First-principles data

one-shot HSE06 on r2SCAN+rVV10 orbitals and geometries run on freestanding nanosheet of polar Pmn2_1-phase HfO₂ with (110) faces and 5 cation layers, indexed on a 3.4 × 5.1 × 3.8 Å cell, bare (remark: this method missed its lab check; the k-mesh can miss a band edge) finished: ionisation energy from the bulk band edge (mean of both faces) = 7.94 eV
r2SCAN+rVV10 run on slab model of the monoclinic ZrO₂ (1̄11) surface (P21/c, free-standing, 2 cation layers), with 4 × (O replaced by 2 F) on each face per 44 Å² cell (remark: the same calculation in HSE06 missed its lab check; it may have no barrier to the lower form; only metastable; the k-mesh can miss a band edge) finished: bulk-based ionization potential (IP) of the surface with higher E_vac = 9.78 eV, ionization energy (IE) from the bulk VBM to the lower of the two faces' vacuum levels = 9.71 eV